Calculated properties

| compound | symmetry | case | method | density of states within about 0.4 eV of the Fermi energy [states/eV per atom] |
|---|---|---|---|---|
| Y₃Au₄Si₄ | Immm | neutral silicon-on-gold antisite (4-fold site), 33-atom simulation cell | BEEF-vdW | 0.353 |
| Cr3Si-type Mo₃Al | - | substitutional iron impurity at the molybdenum site, 8.33% Fe substitution | DFT-PBEsol | 0.563 |